First-principles data

Within PBEsol, Ca3Ir2Au (P4/mmm) is found to have a frequency of the lowest Γ-point optical mode (negative values denote imaginary frequencies) of 57.46 cm^-1.
hexagonal Cd1 P1 Rb1 (P6_3/mmc, No. 194) was studied in LDA, where its frequency of the lowest Γ-point optical mode (negative values denote imaginary frequencies) equals 47.76 cm^-1.
monoclinic Br4 Cl2 Hf1 Na2 (C2/m, No. 12) was studied in PET-OMAD-S (machine-learned potential), where its frequency of the lowest Γ-point optical mode (negative values denote imaginary frequencies) equals 31.51 cm^-1.
monoclinic Cd5 S2 Sn1 Te4 (Cm, No. 8) (constrained to the SnGe5S2Te4 lattice) was studied in PBEsol, where its frequency of the lowest Γ-point optical mode (negative values denote imaginary frequencies) equals 19.74 cm^-1.
Within MACE-MPA-0 (machine-learned potential), tetragonal Ag2 Ge1 Te4 Zn1 (I-4, No. 82) is found to have a frequency of the lowest Γ-point optical mode (negative values denote imaginary frequencies) of 31.18 cm^-1.
trigonal As1 Bi1 Ca1 O6 (P312, No. 149) was studied in PBEsol, where its frequency of the lowest Γ-point optical mode (negative values denote imaginary frequencies) equals 103.1 cm^-1, its average electronic part of the relative permittivity equals 4.379, its n∞ (orientational average) equals 2.093 and its birefringence (ne − no) equals -0.360.
Within HSE06, Mg2HgZnS4 (P3m1) is found to have a frequency of the lowest Γ-point optical mode (negative values denote imaginary frequencies) of 33.06 cm^-1.
cubic In1 O1 Sr3 (Pm-3m, No. 221) was studied in SevenNet-l3i5 (machine-learned potential), where its frequency of the lowest Γ-point optical mode (negative values denote imaginary frequencies) equals 70.60 cm^-1.
monoclinic Bi1 S1 Sb3 Te5 (Pm, No. 6) (uniaxially strained by +2.4% along [001]) was studied in SevenNet-0+D3(BJ) (machine-learned potential), where its frequency of the lowest Γ-point optical mode (negative values denote imaginary frequencies) equals 29.61 cm^-1.
Within PBEsol, trigonal Al7 Ga1 N8 (P3m1, No. 156) is found to have a frequency of the lowest Γ-point optical mode (negative values denote imaginary frequencies) of 82.32 cm^-1, a mean phonon thermal conductivity κph at a temperature of 300 K of 146.7 W/(m K), a κL perpendicular to c at room temperature of 188.9 W/(m K), a c-axis component of the lattice thermal conductivity tensor at room temperature of 62.19 W/(m K) and a directionally averaged lattice thermal conductivity at room temperature without isotope scattering of 149.9 W/(m K).
trigonal Al1 Ga1 In2 P4 (P3m1, No. 156) was studied in PBEsol, where its frequency of the lowest Γ-point optical mode (negative values denote imaginary frequencies) equals 44.64 cm^-1, its mean phonon thermal conductivity κph at a temperature of 300 K equals 26.95 W/(m K), its κL perpendicular to c at room temperature equals 30.24 W/(m K), its c-axis component of the lattice thermal conductivity tensor at room temperature equals 20.38 W/(m K) and its directionally averaged lattice thermal conductivity at room temperature without isotope scattering equals 27.19 W/(m K).
Within PBEsol, K2AgPO4 (I-42m) is found to have a frequency of the lowest Γ-point optical mode (negative values denote imaginary frequencies) of 52.52 cm^-1, an average electronic part of the relative permittivity of 2.971, a n∞ (orientational average) of 1.724 and a birefringence (ne − no) of -0.106.
CsAuMgTe2 (Cmme) (+3% biaxial strain in the (010) plane, other dimensions held) was studied in HSE06, where its frequency of the lowest Γ-point optical mode (negative values denote imaginary frequencies) equals 20.98 cm^-1.
Within HSE06, trigonal Hg2 Mg3 S6 Zn1 (P3m1, No. 156) (constrained to the Cd3Hg2ZnS6 lattice) is found to have a frequency of the lowest Γ-point optical mode (negative values denote imaginary frequencies) of 26.93 cm^-1.
Within r2SCAN, tetragonal As2 Ga4 N1 P1 (I-42m, No. 121) is found to have a frequency of the lowest Γ-point optical mode (negative values denote imaginary frequencies) of 102.5 cm^-1, a mean phonon thermal conductivity κph at a temperature of 300 K of 31.50 W/(m K), a κL perpendicular to c at room temperature of 32.45 W/(m K), a c-axis component of the lattice thermal conductivity tensor at room temperature of 29.60 W/(m K) and a directionally averaged lattice thermal conductivity at room temperature without isotope scattering of 32.22 W/(m K).
Cu2SiTe3 (Imm2) was studied in r2SCAN, where its frequency of the lowest Γ-point optical mode (negative values denote imaginary frequencies) equals 48.48 cm^-1, its mean phonon thermal conductivity κph at a temperature of 300 K equals 8.943 W/(m K) and its directionally averaged lattice thermal conductivity at room temperature without isotope scattering equals 9.169 W/(m K).
Within PBEsol, CsCl-type TiRu (uniaxially strained by -1.5% along [111]) is found to have a frequency of the lowest Γ-point optical mode (negative values denote imaginary frequencies) of 228.4 cm^-1.
Within vdW-DF2, monoclinic Br4 Ca1 Ge1 (C2/m, No. 12) is found to have a frequency of the lowest Γ-point optical mode (negative values denote imaginary frequencies) of -45.30 cm^-1.
Within r2SCAN, rock-salt strontium oxide (under biaxial strain of -0.8% in the (001) plane) is found to have a frequency of the lowest Γ-point optical mode (negative values denote imaginary frequencies) of 200.4 cm^-1, an average electronic part of the relative permittivity of 3.522, a n∞ (orientational average) of 1.877 and a birefringence (ne − no) of -0.002. When unstrained SrO (Fm-3m) is measured, the electronic permittivity is 3.31 (square of refractive index) and the refractive index is 1.87 (at 589.3 nm, 293 K).
Within EAM (force field), Pd4Ag (R-3m) is found to have a frequency of the lowest Γ-point optical mode (negative values denote imaginary frequencies) of 47.71 cm^-1.
Within r2SCAN, tetragonal Pt3 Ti1 (I4/mmm, No. 139) is found to have a frequency of the lowest Γ-point optical mode (negative values denote imaginary frequencies) of 101.3 cm^-1.
Within r2SCAN, Cs2Y2S3Te (P3m1) is found to have a frequency of the lowest Γ-point optical mode (negative values denote imaginary frequencies) of 38.53 cm^-1, an average electronic part of the relative permittivity of 5.062, a n∞ (orientational average) of 2.250 and a birefringence (ne − no) of -0.201.
Cu2IrHg (P4/mmm) was studied in PET-OMAD-S (machine-learned potential), where its frequency of the lowest Γ-point optical mode (negative values denote imaginary frequencies) equals 94.23 cm^-1.
Within MACE-MPA-0 (machine-learned potential), cubic Co4 Rh1 Zr1 (F-43m, No. 216) is found to have a frequency of the lowest Γ-point optical mode (negative values denote imaginary frequencies) of 95.03 cm^-1.